At the LDA level, Mg4LaAl3 (P4/mmm) shows a DOS near E_F (about ±0.2 eV) of 0.388 states/eV per atom.
At the HSE06 level, tetragonal Mg2ScSn (P4/mmm) (at a pressure of 6 GPa) shows a DOS near E_F (about ±0.2 eV) of 0.278 states/eV per atom and a mean Fermi velocity ⟨v_F⟩ of 8.202 10⁵ m/s.
At the HSE06 level, monoclinic SrCaN4 (C2) (+2% [010] uniaxial strain, lateral dimensions fixed) shows a DOS near E_F (about ±0.2 eV) of 0.371 states/eV per atom, a total energy per atom referenced to zero strain of 1.405 meV/atom and an axial stress under uniaxial loading (tensile positive) of 1.579 GPa.
At the LAK level, tetragonal LaAuZn2Sn (I4mm) shows a DOS near E_F (about ±0.2 eV) of 0.385 states/eV per atom.
At the HSE06 level, rhombohedral La2RuCu3 (R-3m) shows a DOS near E_F (about ±0.2 eV) of 0.477 states/eV per atom.
At the r2SCAN+SOC level, NaZrS2 (R-3m) shows a DOS near E_F (about ±0.2 eV) of 0.398 states/eV per atom and a mean Fermi velocity ⟨v_F⟩ of 5.146 10⁵ m/s.
At the PBEsol level, Zr2W2C3 (R-3m) shows a DOS near E_F (about ±0.2 eV) of 0.362 states/eV per atom, a polycrystalline shear modulus in the Voigt-Reuss-Hill approximation of 144.7 GPa, a Young's modulus E in the Hill approximation of 370.0 GPa, a stiffness matrix element C11 of 494.5 GPa, a stiffness matrix element C12 of 128.0 GPa and a stiffness matrix element C13 of 195.9 GPa.
According to HSE06, cubic La3YO (Pm-3m) (lattice parameters set to La3InO values) (remark: doubtful) has a DOS near E_F (about ±0.2 eV) of 0.679 states/eV per atom.
According to HSEsol, tetragonal IrNiSb (P4/nmm) has a DOS near E_F (about ±0.2 eV) of 0.088 states/eV per atom.
At the HSE06 level, tetragonal BaMnGa2Ge (P4/mmm) (-1.2% equibiaxial strain in (100)) shows a DOS near E_F (about ±0.2 eV) of 0.288 states/eV per atom, a total energy per atom referenced to zero strain of 4.407 meV/atom and a direction-averaged in-plane stress σ_ip (positive for tension) of -3.005 GPa.
At the HSE06 level, cubic Cu7Co (Fm-3m) (lattice parameters set to Rh7Co values) shows a DOS near E_F (about ±0.2 eV) of 0.260 states/eV per atom, a spin polarisation of the electronic states near the Fermi level of 2.85 % and a largest single-site spin moment (m_max) of 2.098 Bohr magnetons.
At the LDA level, tetragonal Ti2TaBi (P4/mmm) shows a DOS near E_F (about ±0.2 eV) of 0.724 states/eV per atom and a mean Fermi velocity ⟨v_F⟩ of 3.417 10⁵ m/s.
According to PBEsol, tetragonal MgNiP (P4/nmm) has a DOS near E_F (about ±0.2 eV) of 0.510 states/eV per atom, a polycrystalline shear modulus in the Voigt-Reuss-Hill approximation of 58.69 GPa, a Young's modulus E in the Hill approximation of 150.4 GPa, a stiffness matrix element C11 of 190.9 GPa, a stiffness matrix element C12 of 60.78 GPa and a stiffness matrix element C13 of 82.10 GPa.
According to BEEF-vdW, tetragonal Pb2Fe2OS2F2 (I4/mmm) (-2% equibiaxial strain in (001)) has a DOS near E_F (about ±0.2 eV) of 0.367 states/eV per atom, a spin polarisation of the electronic states near the Fermi level of -49.50 %, a largest single-site spin moment (m_max) of 3.385 Bohr magnetons, a total energy per atom referenced to zero strain of 7.078 meV/atom and a direction-averaged in-plane stress σ_ip (positive for tension) of -3.226 GPa.
According to r2SCAN, monoclinic Zr2TaC2 (C2/c) (lattice parameters set to Ti2TaC2 values) has a DOS near E_F (about ±0.2 eV) of 0.384 states/eV per atom.
At the r2SCAN level, MoCu4Al (Cmmm) shows a DOS near E_F (about ±0.2 eV) of 0.481 states/eV per atom, a Drude plasma energy ħω_p averaged over directions of 4.206 eV and a direction-averaged resistivity scaling figure of merit (ρ_0λ) of 12.54 10⁻¹⁶ Ω m².
According to r2SCAN, orthorhombic Y2ZnSi (Amm2) (lattice parameters set to Y2ZnAl values) has a DOS near E_F (about ±0.2 eV) of 1.021 states/eV per atom, a mean Fermi velocity ⟨v_F⟩ of 2.669 10⁵ m/s, a Drude plasma energy ħω_p averaged over directions of 3.259 eV and a direction-averaged resistivity scaling figure of merit (ρ_0λ) of 14.54 10⁻¹⁶ Ω m².
According to PBEsol, ZrTi2W (P4/mmm) has a DOS near E_F (about ±0.2 eV) of 1.545 states/eV per atom, a mean Fermi velocity ⟨v_F⟩ of 3.111 10⁵ m/s, a Drude plasma energy ħω_p averaged over directions of 5.351 eV, a bare in-plane plasma frequency ω_p,ab of 5.763 eV, a Drude plasma energy ħω_p along the c axis of 4.415 eV and a direction-averaged resistivity scaling figure of merit (ρ_0λ) of 6.064 10⁻¹⁶ Ω m².
According to TM, cubic Co3Al (Fm-3m) has a DOS near E_F (about ±0.2 eV) of 0.916 states/eV per atom, a mean Fermi velocity ⟨v_F⟩ of 2.864 10⁵ m/s, a spin polarisation of the electronic states near the Fermi level of -58.63 % and a largest single-site spin moment (m_max) of 1.791 Bohr magnetons.
According to HSE06, tetragonal Mo2PtRh (P4/mmm) has a DOS near E_F (about ±0.2 eV) of 0.495 states/eV per atom and a mean Fermi velocity ⟨v_F⟩ of 6.011 10⁵ m/s.
According to optB88-vdW, tetragonal BaPdSi3 (I4mm) has a DOS near E_F (about ±0.2 eV) of 0.401 states/eV per atom.
According to rev-vdW-DF2, tetragonal SrMgAg (P4/nmm) (lattice parameters set to SrMgZn values) has a DOS near E_F (about ±0.2 eV) of 0.658 states/eV per atom.
According to mBEEF, cubic ZrTiMn4 (F-43m) (remark: doubtful) has a DOS near E_F (about ±0.2 eV) of 0.891 states/eV per atom, a spin polarisation of the electronic states near the Fermi level of 51.84 % and a largest single-site spin moment (m_max) of 1.815 Bohr magnetons.
According to AM05+SOC, tetragonal CdTaN2 (P4/mmm) has a DOS near E_F (about ±0.2 eV) of 0.258 states/eV per atom and a mean Fermi velocity ⟨v_F⟩ of 6.607 10⁵ m/s.